Within PET-OMat-S+D3(BJ) (machine-learned potential), Zn₂SeTe [P3m1] is found to have a bulk modulus of 54 GPa.

Within PET-OMat-S (machine-learned potential), ThPd₄Al₈ [I4/mmm] (at the lattice parameters of ThCu₄Al₈) is found to have a bulk modulus of 158 GPa.

WMo₃ [P2/m] was studied in PET-MAD-S 1.6 (machine-learned potential), where its bulk modulus equals 189 GPa.

diniobium pentoxide [Pmmn] was studied in DFT (r2SCAN), where its bulk modulus equals 160 GPa.